{"compound": "monoclinic Sr2IrNbO6", "space_group": "P21/m", "method": "DFT-r2SCAN", "average Sr Bader charge [e]": 1.63, "average Ir Bader charge [e]": 1.51, "average Nb Bader charge [e]": 2.76, "average O Bader charge [e]": -1.26}
{"compound": "orthorhombic LiCoPaO4", "space_group": "Imma", "method": "r²SCAN+U", "enthalpy of formation [eV per atom]": -2.74}